First-principles data

Formula  Symmetry  System  Theory  Result
indium monoselenide  -  ultrathin sheet  HSE06  electron affinity 4.05 eV
PbGeZn2O4  P4mm  2 + 2 superlattice  rev-vdW-DF2  density 6.140 g/cm³; mean distance to the nearest neighbour 2.068 Å; lattice constant a 3.912 Å; lattice constant c 16.77 Å; mean distance from Pb to its 4 nearest neighbours 2.324 Å; mean distance from Ge to its 4 nearest neighbours 2.170 Å